Calculations on Y3ZnIn2 (space group #123) (reaction: uptake_H2) with the RPA on a reaction (on r²SCAN's orbitals) yield an energy released by reactive uptake of H2 in the random-phase approximation of 2.28 eV per molecule.
Calculations on Sc6Ni2Ru (space group #71) with the RPA on a reaction (on r²SCAN's orbitals) yield an energy released by reactive uptake of H2 in the random-phase approximation of 2.08 eV per molecule.
Calculations on Zr5Ir3 (space group P63/mcm) with the RPA on a reaction (on r²SCAN's orbitals) yield an energy released by reactive uptake of H2 in the random-phase approximation of 1.44 eV per molecule.
With the RPA on a reaction (on r²SCAN's orbitals), we obtain for Y4Mg3Tl (space group #166) an energy released by reactive uptake of H2 in the random-phase approximation of 2.26 eV per molecule.